First-principles data

Within PBEsol, a neutral Ta-on-Pb antisite in TaPbS2 [P63/mmc] (32-atom cell, from the pure elements) (remark: doubtful) is found to have a defect formation enthalpy ΔH$_f$ of 2.70 eV.

Within r2SCAN, a neutral O interstitial in Mg2ZnSTe2 [P3m1] (24-atom cell, from the pure elements) (remark: doubtful: a reported test of magnetic order or of stability may not show what is said of it) is found to have a defect formation enthalpy ΔH$_f$ of -2.26 eV.

Within PBEsol, the C$_{i}$[0] defect in 6R-CaSi$_2$ [R$\bar{3}$m] (24-atom cell, Ca-rich) is found to have a defect formation enthalpy ΔH$_f$ of 2.55 eV.

Within PBEsol, the V$_{N}$[0] defect (site 3 of 3) in monoclinic Y$_2$Sc$_3$N$_5$ [C2/m] (30-atom cell, from the pure elements) is found to have a defect formation enthalpy ΔH$_f$ of 3.22 eV.

The Bi$_{Se}$[0] defect (next to 3 Bi and 3 Sb) in monoclinic BiSb$_3$Se$_3$Te$_3$ [Cm] (30-atom cell, from the pure elements) was studied in PBE+D3(BJ), where its defect formation enthalpy ΔH$_f$ equals 1.70 eV.

Within PBEsol, the Ge$_{Si}$[0] defect (site 1 of 2) in monoclinic Si$_3$GeO$_8$ [C2] (24-atom cell, from the pure elements) is found to have a defect formation enthalpy ΔH$_f$ of 3.47 eV.

The V$_{Te}$[0] defect (site 2 of 2) in monoclinic SnGe$_2$SeTe$_2$ [Cm] (24-atom cell, from the pure elements) was studied in TPSS (remark: doubtful: it includes the strain energy of another functional's geometry), where its defect formation enthalpy ΔH$_f$ equals 2.18 eV.

A neutral Zr vacancy in Y2Zr2O7 [Fd-3m] (44-atom cell, from the pure elements) was studied in r2SCAN, where its defect formation enthalpy ΔH$_f$ equals 16.79 eV.

The V$_{Si}$[0] defect (site 5 of 6) in rhombohedral Ge$_2$Si$_3$ [R3m] (40-atom cell, Si-rich) was studied in r2SCAN (remark: doubtful: it includes the strain energy of another functional's geometry), where its defect formation enthalpy ΔH$_f$ equals 2.82 eV.

The V$_{Re}$[0] defect in hexagonal Re$_3$As$_2$S$_3$ [P$\bar{6}$2m] (24-atom cell, from the pure elements) was studied in PET-OMAD-S (machine-learned potential), where its defect formation enthalpy ΔH$_f$ equals -0.75 eV.

The Ta$_{i}$[0] defect in half-Heusler TaCoSb (24-atom cell, from the pure elements) was studied in PET-MAD-S 1.6 (machine-learned potential), where its defect formation enthalpy ΔH$_f$ equals 3.24 eV.

A neutral N vacancy (site 2 of 2) in β-Si3N4 [P63/m] (28-atom cell, N-rich) was studied in PBEsol, where its defect formation enthalpy ΔH$_f$ equals 5.55 eV.

Within r2SCAN, the V$_{Hf}$[0] defect (site 2 of 2) in monoclinic Hf$_6$C$_5$ [C2/m] (33-atom cell, C-rich) is found to have a defect formation enthalpy ΔH$_f$ of 5.03 eV.

Within PBE, the Cu$_{i}$[0] defect in rhombohedral MgPbSeTe [R3m] (28-atom cell, from the pure elements) (remark: doubtful) is found to have a defect formation enthalpy ΔH$_f$ of 1.22 eV.

A neutral Bi-on-Sb antisite (site 1 of 2) in Bi2Sb2Se3Te3 [Cm] (30-atom cell, from the pure elements) was studied in PET-OMat-S+D3(BJ) (machine-learned potential), where its defect formation enthalpy ΔH$_f$ equals -0.26 eV.

Within PBE, the V$_{Bi}$[0] defect in cubic Au$_2$Bi [Fd$\bar{3}$m] (24-atom cell, Bi-rich) (remark: doubtful) is found to have a defect formation enthalpy ΔH$_f$ of 0.91 eV.